| Formula | System | Functional | Remark | Result |
|---|---|---|---|---|
| gaseous Mn(OH)(Me-amd)⁻ | anion of: (N,N'-dimethylacetamidinato)(hydroxo)manganese | ωB97M-V//ωB97X-D3(BJ) | spin-contaminated | spin degeneracy of the electronic ground state 5 |
| gaseous NiHBrCl2 | - | ωB97M-V//ωB97X-D3(BJ) | spin-contaminated; a species has a lower, rearranged form | ground-state spin degeneracy 2S+1 1 |